Computed values

compound, system, theory, remark, isotropic part of the ⁸⁹Y hyperfine tensor [MHz], anisotropic ⁸⁹Y hyperfine parameter b (A∥ = a + 2b) [MHz]
cubic yttrium oxide, "vacancy–N defect pair (VO–NO), charge 0, spin 1/2, about C1 symmetry, nucleus: Y with 4 O at 2.20 to 2.34 Å and 1 N at 2.25 Å, 4.25 Å from the atom with the most spin", PBEsol on HSE06 geometries, "hardly checked against measurements for such a metal; the orbital term is left out, and may be large; the isotropic part lacks core polarization", -41.5, -3.25